DFT results

crystal	space group	system	theory	result
Hf2Ti7VN10	Pm	no spin	r2SCAN	calculated energy gap 0.00 eV
Al2SiC	R-3m	-	r2SCAN	calculated energy gap 0.00 eV
(1 1 1)-oriented full-Heusler Rh$_{2}$MnPb surface	-	-	r2SCAN	work function φ 3.95 eV
(1 0 0)-oriented SrLaZnTaO$_{6}$ surface	P2$_{1}$	-	r2SCAN	ionization energy 6.04 eV